Simulation summary

formula, symmetry, theory, E_form [eV/atom]
Pd6TaZr, P63/mmc, r2SCAN, -0.63
RuOs3P8, P2/m, r2SCAN, -0.63
C15Mg6Ta10, Im-3m, r2SCAN, -0.33
AlCa4O8Ta, P21/c, r2SCAN, -3.29